First-principles data

A nearest-neighbor H_i–Cu_Ga pair in zinc-blende gallium(III) arsenide in F-43m (charge -1, C3v symmetry, atom: the defect's H, with 1 As and 1 Cu as neighbours) was studied in r2SCAN, where its bond angle θ(As-H-Cu) equals 179 °.